Compound, Method, Total energy change from the initial state [eV]
"Si: the Si(001) surface with 2 O and 4 H added, and 2 Si removed, structure a33fc3", r2SCAN, -0.57